Computed values

Formula  Space group  Theory  Result
SrLaMnWO6  I-4  r2SCAN+U  electron density of states mass 4.9 m_e; effective density of conduction states at 300 K 2.7e+20 per cm³; distance to the next conduction band of its spin 0.00 eV; hole mass 4.3 m_e; hole density of states mass 6.2 m_e; effective density of valence states at 300 K 3.9e+20 per cm³
C11H10Cl2N4OZn  #43  r2SCAN+rVV10  electron density of states mass 12 m_e; effective density of conduction states at 300 K 1e+21 per cm³; distance to the next conduction band 0.00 eV; hole mass 12 m_e; hole density of states mass 16 m_e; effective density of valence states at 300 K 1.6e+21 per cm³
F13Hf2Na5  #12  DFT (r2SCAN)  electron density of states mass 0.66 m_e; effective density of conduction states at 300 K 1.4e+19 per cm³; distance to the next conduction band 0.12 eV; hole mass 6.3 m_e; hole density of states mass 15 m_e; effective density of valence states at 300 K 1.5e+21 per cm³
MnNa2Se4Sn  #82  r2SCAN+rVV10  electron density of states mass 0.51 m_e; effective density of conduction states at 300 K 9e+18 per cm³; distance to the next conduction band of its spin 0.14 eV; hole mass 4.6 m_e; hole density of states mass 6.8 m_e; effective density of valence states at 300 K 4.5e+20 per cm³
PtSSi  #29  DFT (r2SCAN)  electron density of states mass 0.74 m_e; effective density of conduction states at 300 K 1.6e+19 per cm³; distance to the next conduction band 0.40 eV; hole mass 0.46 m_e; hole density of states mass 1.3 m_e; effective density of valence states at 300 K 3.8e+19 per cm³
CaHfO3  Imma  DFT (r2SCAN)  electron density of states mass 0.75 m_e; effective density of conduction states at 300 K 1.6e+19 per cm³; distance to the next conduction band 0.43 eV; hole mass 1.3 m_e; hole density of states mass 1.3 m_e; effective density of valence states at 300 K 3.7e+19 per cm³
BrCuLaNb2O7  #123  DFT (r2SCAN)  electron density of states mass 2.3 m_e; effective density of conduction states at 300 K 9e+19 per cm³; distance to the next conduction band of its spin 1.64 eV; hole mass 0.81 m_e; hole density of states mass 2.4 m_e; effective density of valence states at 300 K 9.5e+19 per cm³
At2ClK3  #164  r2SCAN+rVV10  electron density of states mass 0.31 m_e; effective density of conduction states at 300 K 4.4e+18 per cm³; distance to the next conduction band 1.37 eV; hole mass 2.0 m_e; hole density of states mass 3.8 m_e; effective density of valence states at 300 K 1.9e+20 per cm³
MoO12Sr4Ti3  #12  r2SCAN+U  electron density of states mass 1.3 m_e; effective density of conduction states at 300 K 3.6e+19 per cm³; distance to the next conduction band of its spin 0.61 eV; hole mass 2.8 m_e; hole density of states mass 8.1 m_e; effective density of valence states at 300 K 5.8e+20 per cm³
AsClCu2O4  #11  DFT (r2SCAN)  electron density of states mass 8.5 m_e; effective density of conduction states at 300 K 6.2e+20 per cm³; distance to the next conduction band of its spin 0.00 eV; hole mass 1.8 m_e; hole density of states mass 4.2 m_e; effective density of valence states at 300 K 2.2e+20 per cm³
BaRh4Se8  #12  DFT (r2SCAN)  electron density of states mass 1.3 m_e; effective density of conduction states at 300 K 3.5e+19 per cm³; distance to the next conduction band 0.28 eV; hole mass 0.77 m_e; hole density of states mass 1.9 m_e; effective density of valence states at 300 K 6.5e+19 per cm³
NiPd3S4  P42/m  DFT (r2SCAN)  electron density of states mass 0.62 m_e; effective density of conduction states at 300 K 1.2e+19 per cm³; distance to the next conduction band 1.76 eV; hole mass 1.3 m_e; hole density of states mass 1.9 m_e; effective density of valence states at 300 K 6.4e+19 per cm³
C18H18N8NiO2  #2  r2SCAN+rVV10  electron density of states mass 8.0 m_e; effective density of conduction states at 300 K 5.6e+20 per cm³; distance to the next conduction band of its spin 0.00 eV; distance to the conduction bottom of the other spin 0.02 eV; hole mass 22 m_e; hole density of states mass 8.4 m_e
CdGeIn2N4  #121  DFT (r2SCAN)  electron density of states mass 0.071 m_e; effective density of conduction states at 300 K 4.7e+17 per cm³; distance to the next conduction band 2.93 eV; hole mass 0.94 m_e; hole density of states mass 1.5 m_e; effective density of valence states at 300 K 4.6e+19 per cm³
CoFe2MgO24P6Ti3  #1  r2SCAN+U  electron density of states mass 11 m_e; effective density of conduction states at 300 K 9.3e+20 per cm³; distance to the next conduction band of its spin 0.19 eV; distance to the conduction bottom of the other spin 0.24 eV; hole density of states mass 15 m_e; effective density of valence states at 300 K 1.4e+21 per cm³
Na2ErBiS4  P2/m  DFT (r2SCAN)  electron density of states mass 0.79 m_e; effective density of conduction states at 300 K 1.8e+19 per cm³; distance to the next conduction band 0.32 eV; hole mass 0.73 m_e; hole density of states mass 1.1 m_e; effective density of valence states at 300 K 2.9e+19 per cm³